{"compound": "Cd3Hg2Se5", "space_group": "I-4m2", "system": "+1% uniaxial strain along [100]", "method": "HSE12", "volume [Å³ per atom]": 29.1}
{"compound": "CaHgSe2", "space_group": "R-3m", "method": "MS2", "remark": "doubtful: it includes the strain energy of another functional's geometry", "formation energy from the elements [eV atom⁻¹]": -1.03}